wurtzite ZnO in P63mc, Ag on Zn's site next to Sn on Zn's site, charge +2, spin 1/2, about C1 symmetry, nucleus: Zn with 4 O at 1.96 to 1.98 Å, 3.47 Å from the atom with the most spin | hybrid DFT (HSE06) (remark: the isotropic part lacks core polarization) | principal ⁶⁷Zn hyperfine value (smallest in size) -4.32 MHz | principal ⁶⁷Zn hyperfine value (middle in size) -5.71 MHz | principal ⁶⁷Zn hyperfine value (largest in size) -7.56 MHz